Computed values

the BCl₃ + CH₃CH(CH₃)OH → BCl₂OCH(CH₃)₂ + HCl protolysis transition state in the gas phase (along the singlet reaction coordinate) was studied in ωB97X-D3(BJ), where its B-Cl distance (breaking bond) equals 2.35 Å, its B-Cl Mayer bond order (breaking bond) equals 0.54, its H-O distance (breaking bond) equals 1.20 Å, its H-O Mayer bond order (breaking bond) equals 0.40, its B-O distance (forming bond) equals 1.46 Å and its B-O Mayer bond order (forming bond) equals 0.96.
Within r2SCAN+rVV10, Cl on S's site in free-standing monolayer WS2 (2H) under 2% biaxial compression (remark: not checked against measurements) is found to have a formation energy when neutral (from Cl2 gas and α-S) of 1.51 eV.
An ordered monolayer of the alkyne C20H38 (R-C≡CH → RCC* + ½ H2, R = octadecyl) on bare Cu(111) substrate (coverage 5.21 molecules nm⁻², 2 per surface cell) was studied in optB88-vdW on rev-vdW-DF2 geometries (remark: not checked against measurements; noisy by about 0.05 eV), where its work function of the uncoated surface equals 5.11 eV.
free-standing InSe monolayer with Cu at the In site was studied in rev-vdW-DF2 (remark: not checked against measurements), where its formation energy when neutral (from fcc Cu and solid In) equals 1.57 eV.
Within HSE06 on r2SCAN geometries, an O atom (bonded to 1 Ga and 2 Zn; to 1 Ga and 3 Zn without the defect; 2.98 Å from the defect) at interstitial H (charge +1; as a hydroxyl; nearest metals Zn at 2.4 Å, Ga at 2.5 Å, Zn at 2.6 Å, Zn at 2.8 Å and Zn at 2.9 Å) in a-In–Ga–Zn–O with cation ratio In:Ga:Zn = 1:3:6 (remark: such values missed their lab check; a learned potential made the glass) is found to have a quadrupole coupling C_Q of ¹⁷O of 3.99 MHz.
Within r2SCAN-D4//ωB97X-D3(BJ), cleavage of the TaCl₄(C₂H₄)–Cl bond in gas-phase TaCl₅(C₂H₄) (remark: not checked against measurements) is found to have a bond dissociation energy at 0 K of 3.48 eV.
Within scalar-relativistic Hartree-Fock, an isolated pair of neutral B and Hf atoms (lowest electronic state found, head-on collision, by centre-of-mass energy) (remark: not checked against measurements; lacks spin-orbit coupling, which matters here) is found to have a distance of closest approach (at 1 eV) of 1.669 Å, a distance of closest approach (at 3 eV) of 1.562 Å, a distance of closest approach (at 10 eV) of 1.314 Å, a distance of closest approach (at 30 eV) of 1.064 Å, a distance of closest approach (at 100 eV) of 0.823 Å and a distance of closest approach (at 300 eV) of 0.611 Å.
tetragonal (P42/nmc) ZrO₂:Gd with Gd at a cation-site fraction of 6.25% and compensating V_O at an O-site fraction of 1.56% (fully relaxed Zr₃₀Gd₂O₆₃ supercell, one special quasi-random structure) was studied in LDA (remark: not checked against measurements; 4f levels left out), where its theoretical band gap (counting any defect levels) equals 3.91 eV.
Within ωB97M-V//ωB97X-D3(BJ), gaseous In(AsH3) (name: (arsine)indium) is found to have a In 5p share of the extra electron's orbital in the relaxed anion of 88 %, a H 1s share of the extra electron's orbital in the relaxed anion of 6 % and a root-mean-square radius of the extra electron's orbital in the relaxed anion of 2.7 Å.
An O atom (bonded to 1 Ga and 2 Zn; 2.44 Å from the defect) at interstitial H (charge -1; as H on metal; nearest metals Ga at 1.5 Å, Zn at 2.5 Å, In at 2.5 Å, Ga at 3.0 Å and Zn at 3.4 Å) in a-In–Ga–Zn–O with cation ratio In:Ga:Zn = 1:3:2 was studied in r2SCAN (remark: not checked against measurements; a learned potential made the glass; usually not the lowest form at this charge; without the cell's charged background, about 0.2 eV higher per unit of positive charge; with the core hole its sign may differ), where its initial-state O 1s binding-energy shift (relative to its element's mean in the defect-free film) equals -0.35 eV and its initial-state O 1s binding-energy shift (relative to the same atom without the defect) equals -0.24 eV.
Within ωB97M-V//ωB97X-D3(BJ), an intermediate in the gas-phase exchange of ligands between MoO₂Cl₂ and BH₃ to give MoH(O)₂Cl and BH₂Cl (singlet, whose only reacting bonds are the old Mo-Cl and the new Mo-H, off the path) (remark: not checked against measurements) is found to have an enthalpy at 298 K relative to the separated reactants of -78.2 kJ/mol.
Within scalar-relativistic MP2, an isolated neutral Sr–Nb atom pair (lowest electronic state found, head-on collision, vs. center-of-mass energy) (remark: not checked against measurements; less sure, as one determinant describes the pair poorly) is found to have a distance of closest approach (at 1 eV) of 2.237 Å.
The reaction O-H* + B2H6 → O-B2H5* + H2 on amorphous HfO₂ with 6.7 OH per 100 Å² of surface (lateral cell area: 1.19 nm²) was studied in HSE06-D3(BJ)//r2SCAN+rVV10 (remark: r2SCAN+rVV10 missed its lab check on barriers; a lower path may exist; one patch of a glass that a learned potential made; other bonds change too), where its activation barrier (from the adsorbed state) equals 0.89 eV, its transition-state energy (relative to the separated reactants) equals 0.26 eV and its largest barrier from a minimum on the path itself equals 1.20 eV.
Within r2SCAN+rVV10, the band of the Si-H stretch of SiH3 bonded to Si (the lower in wavenumber of 2 such; one mode per cell) at the reacting site after the step Si2H6(g) → Si2H5* + H* (at neighbouring atoms of two dimers in one row (bare Ge and bare Ge)) on clean, 2×1-reconstructed (001) face of germanium (lateral cell size 2.6 nm²) (remark: not checked against measurements; this method's intensities are noisy on Si and Ge, and weak ones by twofold or more; the product may have lower forms) is found to have an infrared intensity (per cell, field normal to the surface) of 15 km/mol.
an isolated Cu adatom on Ru(0001) with 25% Co in the top layer was studied in transition-state theory on RPBE with PBEsol's prefactor (remark: not checked against measurements; the added element's arrangement is assumed; only a scale, as the barrier is under 3 kT), where its rate per path of hopping in the easiest direction (250 °C) equals 1.9e+11 s⁻¹ and its rate per path of hopping in the easiest direction (400 °C) equals 3.3e+11 s⁻¹.
Within RPBE//rev-vdW-DF2, B1 Ni2 (space group I4/mcm, tetragonal) (remark: not checked against measurements) is found to have a harmonic enthalpy of formation at 298 K of -0.286 eV/atom.
Within RPBE//r2SCAN+rVV10, the reaction NMe2* → MeN=CH2* + H* (ligand's decomposition on a metal; following HNMe2 → NMe2* + H) on adsorbate-free Mo(110) (1.12 nm² slab cell) (remark: not checked against measurements) is found to have a reaction energy of -0.28 eV and a reaction energy (to the product, at the best site found) of -0.68 eV.
Within PBE0-D3(BJ)//ωB97X-D3(BJ), the gas-phase dissociation GeCl2(OMe) → GeCl(OMe) + Cl (remark: not checked against measurements) is found to have a bond dissociation energy at 0 K of 1.94 eV.
Within LAK on r2SCAN geometries, an O atom (bonded to 4 In; 2.76 Å from the defect) at an O vacancy (charge +2; the missing O was bonded to 3 In; nearest metals In at 1.9 Å, In at 2.3 Å, In at 2.4 Å, In at 3.1 Å and Ga at 3.2 Å) in amorphous In-Ga-O with In:Ga = 1:1 (remark: such values missed their lab check; a learned potential made the glass) is found to have a quadrupole coupling C_Q of ¹⁷O of 1.58 MHz.
Within RPBE//rev-vdW-DF2, SiCl₃OH* → SiCl₃* + OH* on Si-terminated Mo₃Si(110) (remark: the barrier may be too low, as DFT didn't follow the whole path; DFT didn't follow the whole path; the reactant is unbound in this method, so this means little) is found to have an activation barrier from the adsorbed reactant of 0.60 eV.
Within r2SCAN+rVV10, (001)-oriented polar orthorhombic Hf₀.₅Zr₀.₅O₂ (space group Pca2_1) between short-circuited (110)-oriented molybdenum electrodes (8 cation planes thick, ordered alloy, bcc Mo strained to fit the film, abrupt single-domain model, polarization counted from cubic fluorite, with 1/6 O removed for each outermost cation at its top interface) (remark: not checked against measurements) is found to have a difference between the polarities in the two interfaces' mean electron barrier (polarized up minus down) of 0.02 eV, an energy difference between the polarities (polarized up minus down) of -0.04 J/m² and a voltage on the top electrode that makes both polarities equally stable (to first order) of 0.04 V.
Within r2SCAN+rVV10, MeOH adsorbed on Si(110), with one H on each top Si atom (molecular adsorbate, areal density 0.80 nm⁻²) (remark: not checked against measurements) is found to have an adsorption energy (negative if bound) of -0.23 eV.
gaseous AlI3 (name: aluminium triiodide) was studied in binary-encounter-Bethe (BEB) theory on Hartree-Fock orbitals with an ωB97M-V threshold (remark: not checked against measurements), where its total electron-impact ionization cross section at 70 eV equals 17.5 Å², its total electron-impact ionization cross section at 100 eV equals 15.9 Å², its total electron-impact ionization cross section at 200 eV equals 11.4 Å², its total electron-impact ionization cross section at 500 eV equals 6.19 Å² and its total electron-impact ionization cross section at 1000 eV equals 3.63 Å².
Within transition-state theory on r2SCAN+rVV10, the reaction O-H* + MoOCl4 → O-MoOCl3* + HCl on amorphous WO₃ with an OH density of 4.1 nm⁻², as a model of native W oxide (supercell area 1.46 nm², p_gas = 10 Pa) (remark: this method missed its lab check on sticking probabilities; a lower path may exist; one patch of a glass that a learned potential made; the saddle may be that of another motion) is found to have a log10 of the net rate per site in s⁻¹, ignoring competing reactions (150 °C) of 1.0, a log10 of the net rate per site in s⁻¹, ignoring competing reactions (250 °C) of 0.8, a log10 of the net rate per site in s⁻¹, ignoring competing reactions (350 °C) of 0.7 and a log10 of the net rate per site in s⁻¹, ignoring competing reactions (450 °C) of 0.6.
an isolated Mo atom on suspended graphene with a 555-777 reconstructed double vacancy (landing site, 70 atoms in the sheet supercell) was studied in r2SCAN+rVV10, where its work function (on the atom's side) equals 3.64 eV.
Within PBEsol on rescaled r2SCAN geometries (VASP), P substituting for Sb at an intrinsic stacking fault (ISF) on (111) in Al1 Sb1 (space group F4̄3m, cubic) (charge state 0, relative to its bulk site) (remark: not checked against measurements) is found to have a site energy (0.5 Å from the fault's middle towards the anion face, in hexagonal stacking) of 0.017 eV, a site energy (3.1 Å from the fault's middle towards the cation face, in hexagonal stacking) of 0.014 eV and a site energy (4.0 Å from the fault's middle towards the anion face, in cubic stacking) of 0.005 eV.
gaseous Hf(NMe2)(OH) (name: (dimethylamido)(hydroxo)hafnium) was studied in ωB97M-V//ωB97X-D3(BJ), where its Hf 6s share of the orbital emptied by vertical ionization equals 65 %, its Hf 5d share of the orbital emptied by vertical ionization equals 28 %, its share of the orbital emptied by vertical ionization that lies outside the free atoms' occupied shells equals 5 % and its root-mean-square radius of the orbital emptied by vertical ionization equals 1.9 Å.
Within r2SCAN, F on O's site next to P on Si's site in Si2N2O (space group Cmc21) (charge -2, atom: Si with 1 F at 1.59 Å and 3 N at 1.71 to 1.72 Å, 1.6 Å from the defect) is found to have a Bader charge of Si (ground state) of 3.13 e and a change in the Bader charge of Si (from the perfect crystal) of 0.00 e.
Within ωB97X-D3(BJ), gaseous TiCl3(OEt)⁻ (doublet, anion of: trichloro(ethoxo)titanium) is found to have a shortest Ti-Cl distance (center to ligand) of 2.310 Å, a longest Ti-Cl distance (center to ligand) of 2.326 Å, a Ti-O distance of 1.822 Å, a smallest Cl-Ti-Cl angle of 107 degrees, a largest Cl-Ti-Cl angle of 111 degrees and a smallest Cl-Ti-O angle of 100 degrees.
Within r2SCAN on r2SCAN+rVV10 geometries, one H2O molecule in densified glassy SiO₂ (lowest-energy interstitial site of one cell, centre 2.16 Å from the nearest pristine host atom, shortest contact with the host H···O 1.71 Å) (remark: not checked against measurements; the glass is a bond-switching model) is found to have a solution energy (from the free gas, negative if bound) of -0.37 eV.
Within r2SCAN+rVV10, Ga(NMe2)3 adsorbed on bare bixbyite In2O3(111) (molecular adsorbate, areal density 0.56 nm⁻²) (remark: the gap nearly closes, so it's sensitive to the cell and method) is found to have a shortest bond from adsorbate N to surface In of 2.29 Å, a shortest bond from adsorbate Ga to surface O of 1.89 Å, a largest change in Ga-N bond length on adsorption of 0.164 Å and a largest change in C-N bond length on adsorption of 0.033 Å.
the Si(NH₂)-NH + H₃PO₄ reaction (aq, Si–N cleavage, corner site of the Si₄(NH)₆ cage model of silicon nitride, other corners bearing H) (1 M etchant, +3 explicit H2O, direct reaction, no adduct formed) was studied in ωB97M-V/C-PCM//B3LYP-D4 (remark: this method missed its lab check), where its Gibbs energy of the reactant complex relative to the separated reactants (25 °C) equals -0.7 kJ/mol, its Gibbs energy of the transition state relative to the separated reactants (Si-O forms and Si-N breaks, 25 °C) equals 19.0 kJ/mol and its Gibbs energy of the product complex relative to the separated reactants (25 °C) equals -132.7 kJ/mol.